LDA run on W3Ge2Si4 in Cm finished: energy of formation = -0.28 eV/atom
HSE06@PBE run on Ba3AsPO8 in R3m finished: theoretical band gap = 6.40 eV